Calculated properties

In-Ga-Zn oxide (amorphous, 1:3:6 metal atomic ratio), O atom (bonded to 1 In and 3 Zn; 3.36 Å from the defect) at an O vacancy holding one H (charge +1; as H on metal; the missing O was bonded to 2 In, 1 Ga and 1 Zn; nearest metals In at 1.8 Å, Zn at 2.2 Å, Ga at 2.2 Å, In at 2.5 Å and Zn at 3.4 Å) / LAK on r2SCAN geometries (remark: such values missed their lab check; a learned potential made the glass; includes a lasting rearrangement of the glass) / ¹⁷O quadrupolar coupling constant C_Q: -1.87 MHz
amorphous In-Zn-O with In:Zn = 1:5, O atom (bonded to 1 In and 3 Zn; 3.35 Å from the defect) at an O vacancy (charge +2; the missing O was bonded to 4 Zn; nearest metals Zn at 2.1 Å, Zn at 2.5 Å, Zn at 2.6 Å, Zn at 2.7 Å and Zn at 3.7 Å) / DFT-r2SCAN (remark: such values missed their lab check; a learned potential made the glass; includes a lasting rearrangement of the glass) / ¹⁷O quadrupolar coupling constant C_Q: -1.59 MHz / EFG tensor asymmetry: 0.60
InGaZnO4 (amorphous, quench rate = 270 K/ps), O atom (bonded to 1 In, 2 Ga and 1 Zn; to 1 In and 2 Ga without the defect; 3.36 Å from the defect) at an O vacancy holding two H (charge +2; as one H on metal and a hydroxyl; the missing O was bonded to 2 In, 1 Ga and 1 Zn; nearest metals Ga at 1.7 Å, Zn at 2.2 Å, In at 2.3 Å, In at 2.3 Å and In at 3.7 Å) / LAK on r2SCAN geometries (remark: such values missed their lab check; a learned potential made the glass) / ¹⁷O quadrupolar coupling constant C_Q: -3.37 MHz
amorphous Ga-Zn-O with Ga:Zn = 1:5, O atom (bonded to 2 Ga and 1 Zn; 2.94 Å from the defect) at an O vacancy (charge +2; the missing O was bonded to 1 Ga and 2 Zn; nearest metals Zn at 2.0 Å, Ga at 2.0 Å, Zn at 2.5 Å, Zn at 3.2 Å and Ga at 3.2 Å) / HSE06 on r2SCAN geometries (remark: such values missed their lab check; a learned potential made the glass) / ¹⁷O quadrupolar coupling constant C_Q: 5.42 MHz